DFT results

PtB (I4/mmm) | hybrid DFT (HSE06) (remark: without LO-TO splitting) | highest phonon wavenumber at q = 0 (without LO–TO splitting): 969 cm^-1
SrAlGaSe4 (Ama2) | DD-RSH-CAM | computed electronic band gap: 4.04 eV
TiCr₅Ga₂ (P-4m2) | DFT (PBEsol) | computed electronic band gap: 0.00 eV
V6WPt (I4/mmm) | DFT (r2SCAN) | lowest optical-branch frequency at the BZ center (negative for an imaginary mode): 141.2 cm^-1
SrZnPtO4 (P2/m) | hybrid DFT (HSE06) | speed of sound (shear waves, polycrystal): 2.696 km/s | elastic-constant Debye temperature TD: 374.4 K
YScSi₂ (Amm2) | SevenNet-0 (machine-learned potential) (remark: without LO-TO splitting) | highest phonon wavenumber at q = 0 (without LO–TO splitting): 330 cm^-1
NiCu₅ (P-6m2) | DFT (r2SCAN) | formation energy: 0.03 eV/atom
SrMgIrGa (R3m), on the lattice of SrMgNiGa | DFT (PBEsol) | ρλ product along [001]: 60.47 10⁻¹⁶ Ω m²